DFT results

* BeMnSiO4 [Pc]: r2SCAN+U density ρ 3.35 g/cc, energy relative to the most stable decomposition products 42 meV per atom